DFT results

When a (1 0 0) slab of LaFeSn3 (space group I4mm) (t_film = 9.3 Å) is calculated with PET-OMat-S (machine-learned potential), the surface energy is 0.8 J m⁻².

We ran HSE12s on the (010) surface of Ca3Mg2In3 (space group Immm) (4.9 Å film) (remark: doubtful: it includes the strain energy of another functional's geometry) and found that its surface energy is 0.5 J m⁻².

We ran r2SCAN+D4 on a (1 0 0) slab of CdZn2O3 (space group I-4m2) (t_film = 5.0 Å) and found that its surface energy is 1.2 J m⁻².

When a (1 0 1) slab of Ca5Au4Ge (space group P4/mmm) (t_film = 10.4 Å) is calculated with SOGGA (remark: doubtful: it includes the strain energy of another functional's geometry), the surface energy is 1.0 J m⁻².